DFT results

At the r2SCAN level, HfNbW2O8 (Pmmm) (remark: doubtful: it includes the strain energy of another functional's geometry) shows an E_mix (ref. HfNb3O8 and HfW3O8, both Pmmm) of 17.74 meV per atom.